Simulation summary

According to GGA-PBEsol, Cd substituting for Ga in GaAl4As2Sb3 (I-4m2) (1 in 5) has an energy of substitution of 0.72 eV.

At the HISS level, C substituting for B in LaRu2In2B (P4/mmm) (1 in 4) shows a DOS within ~0.4 eV of E_F of 0.253 states/eV per atom.

At the r²SCAN level, Mg₃ZnGa₂P₂N₈ (P1) shows a formation enthalpy of -0.88 eV/atom.

At the r²SCAN level, SrYCuS3 (P21/m) shows a unit cell dimension a of 8.274 Å, a unit-cell edge length b of 3.923 Å and a unit-cell edge length c of 8.630 Å.

At the GGA-PBEsol level, substitutional Ru on the Al site (RuAl) in AgAlTe₂ (silver aluminum telluride) (I4̄2d) (on 1 of 10 sublattice sites) shows a M_tot per cell of 1 μ_B and a maximum site-projected spin moment of 0.554 μ_B.

At the HSE level, the (0 1 0) surface of Sr₂CeO₄ (distrontium cerate) (Pbam) (5.1-Å-thick slab) shows an average distance from each atom to its closest neighbor of 2.243 Å, a geometric slab thickness excluding atomic radii of 3.631 Å and a minimum interatomic distance of 2.148 Å.

At the DFT-LDA level, a (110) film of CaScZnGa (about 7 Å thick) shows a DOS within ~0.2 eV of E_F of 0.654 states/eV per atom.

According to sX-LDA, the (001) surface of CsInBr2 (C2/c) (16.7 Å film) has an electron affinity (EA) of 2.30 eV.

At the r²SCAN level, the (112̄0) surface of Au₃Cu (R3̄m) (7.1-Å-thick slab) shows a WF of 4.88 eV.

At the rVV10 level, a neutral Mo monovacancy (VMo) (next to 4 S and 2 Te) in Mo₃ReS₇Te (Pm) (simulation box of 24 atoms) shows a mean outward NN displacement Δr around the defect of -0.038 Å and a largest displacement magnitude among host-lattice atoms of 0.330 Å.

According to HISS, ZrTi3Pt4Pd8 (I4/mmm) has an excess enthalpy over a mechanical mixture of P4/mmm ZrPtPd₂ and P4/mmm TiPtPd₂ of 4.202 meV/atom.

According to r²SCAN, a neutral Hg vacancy (site 4 of 7) in Hg7Se3Te4 (Cm) (42-atom cell) has a mean outward NN displacement Δr around the defect of -0.308 Å and a largest displacement magnitude among host-lattice atoms of 0.319 Å.